ordered YSi₁.₅Ge₁.₅ (Amm2), 1/1 superlattice / HSE06 / ΔH_f -0.41 eV/atom
Mn2AlGa (P4/mmm) / PBEsol / atomic volume 12.7 Å³ per atom
Cu3Au-type Ni₃Mn / r2SCAN / mean density of states in a window of roughly ±0.4 eV centred on E_F 0.644 states/eV per atom / degree of spin polarisation around E_F -19.24 % / maximum atom-resolved spin moment 3.559 μ_B [lab value: ordered moment = 3.15 μB (for Mn, atomically ordered alloy, approximate value)]
HfNbSeSTe2 (P3m1), 2 + 2 superlattice / r²SCAN+rVV10 / mean density of states in a window of roughly ±0.4 eV centred on E_F 0.445 states/eV per atom / G_H 23.09 GPa / Young's modulus (Voigt–Reuss–Hill average) 56.26 GPa / C11 103.6 GPa / C12 20.84 GPa / C13 11.28 GPa
Sc₆AsPS₄ (Pmmm), 1/1 superlattice / PBEsol / atomic volume 17.8 Å³ per atom
SrMgBi (I4/mmm) / SOGGA / atomic volume 30.2 Å³ per atom
ZrIr₂Sn (Cmcm) / PET-OMAD-S (machine-learned potential) / G_H 58.36 GPa / Young's modulus (Voigt–Reuss–Hill average) 157.6 GPa / highest Gamma-point phonon wavenumber of the calculated cell 219.5 1/cm / VRH Poisson's ratio 0.350 / polycrystalline longitudinal sound velocity 4.247 km/s / isotropic aggregate V_S 2.039 km/s
ZrSnS2Te2 (Cm) / vdW-DF2 / mean density of states in a window of roughly ±0.4 eV centred on E_F 0.316 states/eV per atom
Mg₂RuCu (P4/mmm) / PET-OMAD-S (machine-learned potential) / atomic volume 14.6 Å³ per atom
ordered Sn₀.₅Ge₀.₅Se₂ (I4̄), 3/3 superlattice / DD-PBE0 / absorption edge at α = 10 μm⁻¹ 2.712 eV / reflectivity R(λ = 589 nm) 23.91 % / refractive index at a wavelength of 589 nm 2.914 / k at 589 nm 0.000 / refractive index at a wavelength of 193 nm 1.857 / k at 193 nm 1.689
Fe3C (P6322) / r²SCAN-L / magnetization M 1.52 μB per atom [lab value: Fe3C (cementite, Pnma): saturation moment per atom = 1.2 μB (291 K, average per Fe atom at 18 C)]
Ba₂Ca₂Mg₃Cd (Cmm2), 2/2 superlattice / optB88-vdW / mean density of states in a window of roughly ±0.4 eV centred on E_F 0.902 states/eV per atom